First-principles data

Formula	Symmetry	Theory	Cell volume per atom [Å3/atom]
PuInCdBr6	P-31c, No. 163	r2SCAN+U	36.6